Task: estimate the r2SCAN+rVV10 result for the etch step (*O)2SiF2 + H2O(g) → (*O)SiF2(OH) + *OH (H2O breaking the Si-O back bond; once the site has reacted with 1 HF) on amorphous SiO₂ surface with 4.1 fluorine atoms per square nanometer (at the Si that starts bonded to F at 1.56, F at 1.57, O at 1.60 and O at 1.60 Å, whose 1.60 Å bond breaks, 1.45 nm² cell) (remark: one patch of a glass that a learned potential made; one site of one small amorphous model; the surface is metastable, as it has a lower form).
Answer: difference in outward supercell dipole between the transition state and the starting surface (TS minus surface) 0.30 e Å and outward supercell dipole with surface-bound products minus that of the starting surface 0.18 e Å

Task: estimate the r2SCAN+rVV10 result for the etch step *GaBr2 + Br2(g) → *GaBr2-Br + Br (on 1 P), where Br is shared with Ga (Br2 splitting its Br-Br bond; once the site has reacted with 2 Br2) on clean (110) facet of GaP (1.25 nm² cell) (remark: the molecule first splits at other atoms; the saddle covers only a later part of the step).
Answer: difference in outward supercell dipole between the transition state and the starting surface (TS minus surface) 0.02 e Å

Task: estimate the r2SCAN+rVV10 result for a neutral O atom on C's site in H-covered 4H-SiC(11-20) (1.07 nm² cell) (remark: includes a rearrangement of the surface).
Answer: change in the cell's outward dipole (with O in the top atomic layer, from the slab with O in the fifth atomic layer) 0.16 e Å, change in the cell's outward dipole (with O in the second atomic layer, from the slab with O in the fifth atomic layer) 0.05 e Å and change in the cell's outward dipole (with O in the fourth atomic layer, from the slab with O in the fifth atomic layer) -0.07 e Å

Q: What does r2SCAN+rVV10 give for the etch step (*Si)2(*SiH)Si• + CH3Cl(g) → (*Si)2(*SiH)SiCl + CH3(g) (the dangling bond taking Cl from CH3Cl) on Si(100)-(2×1), with one H on each dimer atom (1.18 nm² cell)?
A: The difference in outward supercell dipole between the transition state and the starting surface (TS minus surface) is 0.21 e Å, the transition-state Hirshfeld charge of the reacting silicon atom is 0.05 e, the transition-state Hirshfeld charge of the reacting carbon atom is -0.08 e, the transition-state Hirshfeld charge of the reacting chlorine atom is -0.07 e and the Δμ per cell along the outward normal (final minus initial surface, any gaseous product removed) is -0.12 e Å.

Q: What does r2SCAN+rVV10 give for the etch step (*Ge)2(*GeH)Ge(OH) + HF(g) → (*Ge)(*GeH)GeF(OH) + *GeH (HF breaking the Ge-Ge back bond) on (100) face of germanium in the 2×1 reconstruction, with each dimer passivated by one OH and one H and OH confined to one side of the row (at the Ge that starts bonded to O at 1.80, Ge at 2.44, Ge at 2.45 and Ge at 2.52 Å, whose 2.44 Å bond breaks, 1.28 nm² cell)?
A: The difference in outward supercell dipole between the transition state and the starting surface (TS minus surface) is -0.07 e Å, the transition-state Hirshfeld charge of the reacting fluorine atom is -0.14 e, the transition-state Hirshfeld charge of the reacting hydrogen atom is 0.06 e and the outward supercell dipole with surface-bound products minus that of the starting surface is -0.23 e Å.

Q: What does r2SCAN+rVV10 give for the etch step Cl2(g) → Cl (on the site's neighbour Ge) + Cl (on the site's own Si), with the surface's Si-Ge parted (the first reaction of Cl2 near the Si-Si back bond of (*Ge)(*GeH)(*Si)SiH) on (2×1)-reconstructed Si₀.₅Ge₀.₅(100) surface with each dimer atom terminated by one hydrogen atom (at a site with one Si that starts bonded to H at 1.49, Si at 2.36, Ge at 2.40 and Ge at 2.45 Å, 1.22 nm² cell) (remark: one random arrangement of the alloy)?
A: The difference in outward supercell dipole between the transition state and the starting surface (TS minus surface) is -0.58 e Å, the transition-state Hirshfeld charge of the reacting silicon atom is 0.10 e and the outward supercell dipole with surface-bound products minus that of the starting surface is -0.27 e Å.

Q: What does r2SCAN+rVV10 give for the etch step PF3(g) → F (on 1 Al) + PF2 (on 1 Al and 1 O), with the surface's Al-O parted (PF3 breaking its P-F bond) on clean (0001) face of α-phase Al₂O₃ (1.37 nm² cell)?
A: The outward supercell dipole with surface-bound products minus that of the starting surface is -0.27 e Å.